Computed values

DFT-PBEsol gives a neutral O vacancy (6-fold site) in Sr2HfRuO6 (space group I4/m) (30-atom cell) an average outward relaxation of the first-neighbor shell around the defect of -0.003 angstrom and a maximum host-atom displacement Δr_max of 0.121 angstrom.

DFT-PBEsol predicts that neutral Va(Mo) (site 1 of 2) in Mo2WTaP4 (space group #38) (24-site supercell) has an average outward relaxation of the first-neighbor shell around the defect of -0.076 angstrom and a maximum host-atom displacement Δr_max of 0.089 angstrom.

DFT-PBEsol predicts that neutral Si(Ti) (site 2 of 3) in Ti3NbSi4 (space group #47) (32-site supercell) has an average outward relaxation of the first-neighbor shell around the defect of -0.003 angstrom and a maximum host-atom displacement Δr_max of 0.156 angstrom.

DFT (r2SCAN) predicts that neutral Va(Zn) in ZnCdMg2O4 (space group #25) (32-site supercell) has an average outward relaxation of the first-neighbor shell around the defect of 0.178 angstrom and a maximum host-atom displacement Δr_max of 0.262 angstrom.